crystal & case & functional & remark & distance from Sr to its nearest atom [Å] \\
\hline
an extra Sr atom in hydrogenated amorphous silicon, with 10% H & charge 0, mean over cells' lowest sites & r2SCAN & this method missed its lab check; a learned potential made the glass & 2.60 \\